the reaction Ru(hfac)* + O* → Ru(CF3C(O)CC(CF3)O)* + OH* on Ru(0001), hfac: hexafluoroacetylacetonate by rev-vdW-DF2 (remark: this method missed its lab check; the barrier may be far too high, as the path may not begin at the reactant's lowest pose) -> activation barrier from the separately adsorbed reactants 1.51 eV
reaction of adsorbed Al(N(CH3)2)2 with adsorbed RhCl(PF3)2 to give adsorbed Al(N(CH3)2)2Cl and Rh(PF3)2 on the Al/Rh-terminated (110) surface of RhAl by optB88-vdW//rev-vdW-DF2 (remark: the same calculation in rev-vdW-DF2 missed its lab check; only an estimate, as no saddle converged; further bonds break past the saddle) -> activation barrier from the separately adsorbed reactants 1.23 eV
the reaction Rh(cod)(Cp)* + O* → Rh(cod)* + cyclo[CH(O)CHCHCHCH]* on Rh(111) precovered with 5.1 O per nm², 1.57 nm² cell, cod: 1,5-cyclooctadiene by r²SCAN+rVV10//rev-vdW-DF2 (remark: the same calculation in rev-vdW-DF2 missed its lab check on clean surfaces' barriers; the path may rise further; only an estimate, as no saddle converged; the slab's lower magnetic state isn't used) -> activation barrier from the separately adsorbed reactants 1.23 eV
reaction of Al(CH3CH(CH2)CH3)3* with CuCl* to form Al(CH3CH(CH2)CH3)3Cl* and Cu* on aluminum-terminated θ-CuAl2(001) by RPBE//rev-vdW-DF2 (remark: only an estimate, as no saddle converged; further bonds break past the saddle) -> activation barrier from the separately adsorbed reactants 1.46 eV